amorphous Ga-Zn oxide (Ga:Zn = 5:1), Ga atom (bonded to 4 O; 2.87 Å from the defect) at an O vacancy holding one H (charge -1; as H on metal; the missing O was bonded to 3 Ga; nearest metals Ga at 1.6 Å, Ga at 1.7 Å, Ga at 2.2 Å, Ga at 3.2 Å and Ga at 3.3 Å) by r2SCAN (remark: such values missed their lab check; a learned potential made the glass; metals trap two of the electrons) -> quadrupole coupling C_Q of ⁷¹Ga 22.2 MHz, field-gradient asymmetry η 0.40
amorphous ternary oxide containing indium and gallium in a mole ratio of 1 to 5, Ga atom (bonded to 4 O; 3.25 Å from the defect) at interstitial H (charge -1; as H on metal; nearest metals Ga at 1.5 Å, Ga at 2.2 Å, Ga at 2.6 Å, Ga at 3.2 Å and Ga at 3.3 Å) by HSE06 on r2SCAN geometries (remark: such values missed their lab check; a learned potential made the glass; usually not the lowest form at this charge) -> quadrupole coupling C_Q of ⁷¹Ga 22.8 MHz
amorphous In-Ga-Zn oxide (In:Ga:Zn = 1:4:1), Ga atom (bonded to 6 O; 3.02 Å from the defect) at interstitial H (charge +1; as a hydroxyl; nearest metals Ga at 2.3 Å, Ga at 2.4 Å, Ga at 2.7 Å, Ga at 3.0 Å and Ga at 3.0 Å) by LAK on r2SCAN geometries (remark: such values missed their lab check; a learned potential made the glass) -> quadrupole coupling C_Q of ⁷¹Ga -25.4 MHz
amorphous ternary oxide containing gallium and zinc in a mole ratio of 1 to 1, Ga atom (bonded to 4 O at 1.78 to 1.89 Å) (the higher in coupling of 2 such), melt-quench model no. 4, without defects by r2SCAN with semicore states (remark: such values missed their lab check; a learned potential made the glass; the sign means little, as η is near 1) -> quadrupole coupling C_Q of ⁷¹Ga 19.4 MHz
amorphous In-Ga-Zn-O (In:Ga:Zn = 1:1:2), Ga atom (bonded to 4 O; 3.80 Å from the defect) at an O vacancy (charge 0; the missing O was bonded to 2 Ga and 1 Zn; nearest metals Ga at 1.5 Å, Ga at 1.7 Å, Zn at 2.0 Å, Zn at 3.5 Å and Ga at 3.6 Å) by HSE06 on r2SCAN geometries (remark: such values missed their lab check; a learned potential made the glass) -> quadrupole coupling C_Q of ⁷¹Ga -9.9 MHz
amorphous ternary oxide containing gallium and zinc in a mole ratio of 2 to 1, Ga atom (bonded to 5 O; 3.43 Å from the defect) at interstitial H (charge +1; as a hydroxyl; nearest metals Ga at 2.2 Å, Ga at 2.4 Å, Ga at 2.6 Å, Ga at 3.1 Å and Zn at 3.3 Å) by HSE06 on r2SCAN geometries (remark: such values missed their lab check; a learned potential made the glass) -> quadrupole coupling C_Q of ⁷¹Ga -8.9 MHz
amorphous In-Ga-Zn-O (In:Ga:Zn = 1:2:1), Ga atom (bonded to 5 O; 3.70 Å from the defect) at an O vacancy holding one H (charge -1; as H on metal; the missing O was bonded to 1 In and 2 Zn; nearest metals Zn at 1.7 Å, Zn at 1.9 Å, In at 2.3 Å, Ga at 3.3 Å and Ga at 3.7 Å) by HSE06 on r2SCAN geometries (remark: such values missed their lab check; a learned potential made the glass; metals trap two of the electrons, and in HSE06 such forms are almost never as stable as charge +1; the sign means little, as η is near 1) -> quadrupole coupling C_Q of ⁷¹Ga -15.9 MHz
amorphous In-Ga-Zn-O (In:Ga:Zn = 2:3:1), Ga atom (bonded to 4 O; 2.53 Å from the defect) at interstitial H (charge +1; as a hydroxyl; nearest metals Ga at 2.5 Å, In at 2.6 Å, In at 2.6 Å, In at 2.8 Å and Zn at 3.2 Å) by r2SCAN (remark: such values missed their lab check; a learned potential made the glass; includes a lasting rearrangement of the glass) -> quadrupole coupling C_Q of ⁷¹Ga 8.7 MHz, field-gradient asymmetry η 0.52
amorphous ternary oxide containing indium and gallium in a mole ratio of 1 to 2, Ga atom (bonded to 5 O; 1.99 Å from the defect) at an O vacancy with one H 3.4 Å away (charge +1; as H on metal; the missing O was bonded to 1 In and 3 Ga; the metals nearest to the vacant site are Ga at 1.8 Å, Ga at 2.0 Å, Ga at 2.2 Å, In at 2.7 Å and Ga at 3.3 Å) by LAK on r2SCAN geometries (remark: such values missed their lab check; a learned potential made the glass; the sign means little, as η is near 1) -> quadrupole coupling C_Q of ⁷¹Ga -25.3 MHz
amorphous In-Ga-Zn-O (In:Ga:Zn = 3:1:2), Ga atom (with a share of the trapped electrons; neighbours O at 1.87, 1.88 and 1.98 Å; nearest metal In at 2.64 Å; 1.83 Å from the defect) at an O vacancy (charge 0; the missing O was bonded to 2 In, 1 Ga and 1 Zn; nearest metals In at 1.7 Å, Ga at 1.8 Å, In at 2.7 Å, Zn at 2.7 Å and Ga at 3.6 Å) by HSE06 on r2SCAN geometries (remark: such values missed their lab check; a learned potential made the glass) -> quadrupole coupling C_Q of ⁷¹Ga -21.6 MHz, field-gradient asymmetry η 0.49
amorphous ternary oxide containing indium and gallium in a mole ratio of 2 to 1, Ga atom (bonded to 5 O at 1.89 to 1.98 Å), melt-quench model no. 8, without defects by r2SCAN with semicore states (remark: such values missed their lab check; a learned potential made the glass) -> quadrupole coupling C_Q of ⁷¹Ga -11.7 MHz
Ga2O3 in the amorphous phase, Ga atom (bonded to 5 O; to 6 O without the defect; 2.38 Å from the defect) at interstitial H (charge +1; as a hydroxyl; nearest metals Ga at 2.3 Å, Ga at 2.4 Å, Ga at 2.4 Å, Ga at 2.5 Å and Ga at 2.9 Å) by r2SCAN (remark: such values missed their lab check; a learned potential made the glass) -> quadrupole coupling C_Q of ⁷¹Ga -11.6 MHz, field-gradient asymmetry η 0.62
amorphous ternary oxide containing gallium and zinc in a mole ratio of 1 to 2, Ga atom (with a share of the trapped electrons; neighbours O at 1.89, 1.90 and 1.95 Å; nearest metal Zn at 2.34 Å; 1.94 Å from the defect) at an O vacancy (charge 0; the missing O was bonded to 2 Ga and 1 Zn; nearest metals Zn at 1.5 Å, Ga at 1.9 Å, Ga at 2.4 Å, Ga at 2.9 Å and Zn at 3.2 Å) by LAK on r2SCAN geometries (remark: such values missed their lab check; a learned potential made the glass; includes a lasting rearrangement of the glass) -> quadrupole coupling C_Q of ⁷¹Ga -30.0 MHz, field-gradient asymmetry η 0.14
amorphous ternary oxide containing indium and gallium in a mole ratio of 1 to 1, Ga atom (bonded to 4 O at 1.85 to 1.90 Å), melt-quench model no. 6, without defects by LAK on r2SCAN geometries (remark: such values missed their lab check; a learned potential made the glass) -> quadrupole coupling C_Q of ⁷¹Ga -14.7 MHz
amorphous ternary oxide containing gallium and zinc in a mole ratio of 1 to 5, Ga atom (bonded to 4 O; 2.37 Å from the defect) at an O vacancy holding one H (charge -1; as H on metal; the missing O was bonded to 1 Ga and 3 Zn; nearest metals Ga at 1.6 Å, Zn at 1.7 Å, Zn at 2.1 Å, Zn at 2.2 Å and Zn at 3.0 Å) by r2SCAN (remark: such values missed their lab check; a learned potential made the glass; it may ionize in a larger cell; metals trap two of the electrons, and in HSE06 such forms are almost never as stable as charge +1) -> quadrupole coupling C_Q of ⁷¹Ga 16.7 MHz, field-gradient asymmetry η 0.21
amorphous In-Ga-Zn oxide (In:Ga:Zn = 3:2:1), Ga atom (bonded to 5 O at 1.87 to 2.07 Å), defect-free, quenched sample 3 by r2SCAN with semicore states (remark: such values missed their lab check; a learned potential made the glass) -> quadrupole coupling C_Q of ⁷¹Ga 21.1 MHz